When an Pd atom inserted into amorphous Ir45Ta55 (initial guess: largest voids, structure relaxed, mean across sites) is calculated with r2SCAN (remark: not checked against measurements; a learned potential made the glass), the solution energy referenced to bulk Pd is 0.07 eV and the solution energy at the saddle point of the lowest-barrier hop, relative to bulk Pd is 1.58 eV.

We ran PBEsol on rescaled r2SCAN geometries on F bound to the Ti vacancy in hexagonal Ti2AlN in P6_3/mmc, #194 (1 Al and 2 Ti around F, counting Ti vacancy formation relative to pure Ti, F supplied by HF with loss of H2) (remark: not checked against measurements) and found that its E_sol (no ZPE) is 3.27 eV and its solution energy including r2SCAN zero-point energy is 3.22 eV.

When a Ni-for-Al substitution in tetragonal Ru2Al3 in I4/mmm, #139 (most stable of the symmetry-inequivalent sites) is calculated with optB86b-vdW on r2SCAN geometries (remark: not checked against measurements), the solution energy of Ni relative to bulk Ni and bulk Al is 1.55 eV.

We ran optB86b-vdW on r2SCAN geometries on a Rh-for-N substitution in trigonal V2N in P-31m, #162 (most stable of the symmetry-inequivalent sites) (remark: not checked against measurements) and found that its solution energy of Rh relative to bulk Rh and N2 is 6.29 eV.

When an Ir-for-Ta substitution in trigonal Ta2N in P-31m, #162 is calculated with optB86b-vdW on r2SCAN geometries (remark: not checked against measurements), the solution energy of Ir relative to bulk Ir and bulk Ta is 2.62 eV.

When Ti on Rh's site in RhSi in Pnma is calculated with PBEsol on r2SCAN geometries (remark: not checked against measurements), the solution energy of Ti relative to bulk Ti and bulk Rh is 1.09 eV.

When an Ir-for-Ta substitution in hexagonal TaSi2 in P6_222, #180 (rich limits from the elemental reference phases or the onset of spontaneous vacancy formation, neglecting secondary compound phases) is calculated with PBEsol on r2SCAN geometries (remark: not checked against measurements), the solution energy of Ir under Ta-rich conditions, relative to bulk Ir is 1.26 eV and the solution energy of Ir under Si-rich conditions, relative to bulk Ir is -0.48 eV.

We ran r2SCAN on one extra W atom in carbon-doped silicon oxide (SiCOH) with a 1:3 methyl-to-Si ratio (charge state +1, EF at midgap, averaged over the lowest-energy site of each cell) (remark: not checked against measurements; the glass is a bond-switching model) and found that its solution energy referenced to bulk W is 5.77 eV and its formation energy with μ_W set to the energy of an isolated W atom is -2.15 eV.

We ran HSE06 on r2SCAN geometries on an isolated Co atom dissolved in a-SiOₓ of composition x = 1.5 (charge state -1, EF at midgap, averaged over the lowest-energy site of each cell) (remark: not checked against measurements; the glass is a bond-switching model) and found that its formation energy with μ_Co set to the energy of an isolated Co atom is -0.44 eV.

We ran r2SCAN on interstitial Si in Ta5N6 in P63/mcm (remark: not checked against measurements; the ideal crystal is unstable in this method) and found that its solution energy of Si relative to bulk Si is 3.07 eV.

When an Co atom inserted into amorphous Y2O3 (in the 0 charge state, mean over the most stable site of each cell) is calculated with HSE06 on r2SCAN geometries (remark: not checked against measurements; a learned potential made the glass; the glass settled further in some cells), the formation energy with μ_Co set to the energy of an isolated Co atom is -1.87 eV.

When interstitial Al in orthorhombic TiSi in Pnma, #62 is calculated with r2SCAN (remark: not checked against measurements; it pushes an atom of Si off its site), the solution energy of Al relative to bulk Al is 4.30 eV.

We ran PBEsol on rescaled r2SCAN geometries on B bound to the Mo vacancy in orthorhombic MoN in Pnma, #62 (B coordinated by 3 N, vacancy formation energy included, B from B2H6 releasing H2, removed Mo referenced to elemental Mo) (remark: not checked against measurements; the defect's cell may have distorted, which slightly raises its energy) and found that its E_sol (no ZPE) is 2.00 eV and its solution energy including r2SCAN zero-point energy is 1.72 eV.

When an Ni atom inserted into amorphous WO3 (charge state +2, EF at midgap, averaged over the lowest-energy site of each cell) is calculated with HSE06 on r2SCAN geometries (remark: not checked against measurements; a learned potential made the glass; the glass settled further in some cells), the formation energy with μ_Ni set to the energy of an isolated Ni atom is -7.26 eV.

When a La-for-Ti substitution in orthorhombic TiSi2 in Cmcm, #63 is calculated with r2SCAN (remark: not checked against measurements), the solution energy of La relative to bulk La and bulk Ti is 3.50 eV.

We ran r2SCAN+rVV10 on one He atom in glassy Sc2O3 (deepest energy well in a single cell, centered 2.1 Å from the closest atom of the undisturbed matrix, with a closest contact of 2.14 Å between He and Sc) (remark: not checked against measurements; a learned potential made the glass) and found that its solution energy (relative to the free gas, negative if bound) is 0.53 eV and its ZPE correction to the solution energy is 0.07 eV.

When an interstitial Ta atom in organosilicate glass (SiCOH) with 25% CH2 bridges (charge state +3, EF at midgap, averaged over the lowest-energy site of each cell) is calculated with r2SCAN+rVV10 on r2SCAN geometries (remark: not checked against measurements; the glass is a bond-switching model), the solution energy referenced to bulk Ta is 8.21 eV and the formation energy with μ_Ta set to the energy of an isolated Ta atom is -0.09 eV.

When Bi on Nb's site in Nb4N3 in I4/mmm (the lowest of the inequivalent sites, rich limits set by the pure elements or spontaneous vacancies, ignoring other compounds) is calculated with optB86b-vdW on r2SCAN geometries (remark: not checked against measurements), the solution energy of Bi under Nb-rich conditions, relative to bulk Bi is 5.74 eV and the solution energy of Bi under N-rich conditions, relative to bulk Bi is 3.73 eV.

When a Be-for-Ni substitution in cubic NiAl in Pm-3m, #221 (rich limits from the elemental reference phases or the onset of spontaneous vacancy formation, neglecting secondary compound phases) is calculated with RPBE on r2SCAN geometries (remark: not checked against measurements), the solution energy of Be under Ni-rich conditions, relative to bulk Be is 1.34 eV and the solution energy of Be under Al-rich conditions, relative to bulk Be is 0.30 eV.

We ran r2SCAN+rVV10 on rescaled r2SCAN geometries on I bound to the Ir vacancy in orthorhombic IrSi in Pnma, #62 (6 Si and 4 Ir around I, counting Ir vacancy formation relative to pure Ir, I supplied by HI with loss of H2) (remark: not checked against measurements) and found that its E_sol (no ZPE) is 5.54 eV and its solution energy including r2SCAN zero-point energy is 5.55 eV.

We ran RPBE on r2SCAN geometries on a Mn-for-Ta substitution in hexagonal TaN in P-62m, #189 (most stable of the symmetry-inequivalent sites) (remark: not checked against measurements; may not be converged with the cell's size) and found that its solution energy of Mn relative to bulk Mn and bulk Ta is 1.65 eV.

When one Xe atom in amorphous SiO2 of ordinary density, built by bond switching (at one cell's lowest site, centred 3.22 Å from the nearest atom of the undisturbed glass, closest contact Xe to O 3.28 Å) is calculated with rev-vdW-DF2 on r2SCAN+rVV10 geometries (remark: not checked against measurements; the glass is a bond-switching model), the solution energy (relative to the free gas, negative if bound) is -0.30 eV.

We ran PBEsol on r2SCAN geometries on an Ge atom inserted into amorphous Ti37Al27C36 (initial guess: largest voids, structure relaxed, mean across sites) (remark: not checked against measurements; a learned potential made the glass; an estimate, as the glass settled further at some sites) and found that its solution energy referenced to bulk Ge is 0.33 eV.

We ran r2SCAN+rVV10 on rescaled r2SCAN geometries on interstitial N in cubic Ta in Im-3m, #229 (minimum-energy position, CN = 6 (N–Ta), via dissociation of NH3 into dissolved N and free H2) (remark: the same calculation in r2SCAN missed its lab check on heats of solution) and found that its E_sol (no ZPE) is -2.08 eV and its solution energy including r2SCAN zero-point energy is -2.50 eV.